Calculated properties

| Crystal | Space group | Theory | Result |
|---|---|---|---|
| K2PbSnBi2 | P3m1 | LAK | calculated band gap 0.2 eV |
| Be3Zn2Te5 | No. 160 | MACE-MPA-0+D3(BJ) (machine-learned potential) | volume 25 Å³/atom |
| MgZn5S3Te3 | P3m1 | PET-OMAD-S (machine-learned potential) | volume 24 Å³/atom |
| Al4PBiSb2 | No. 115 | r2SCAN-L | mean electron mass 0.13 m_e |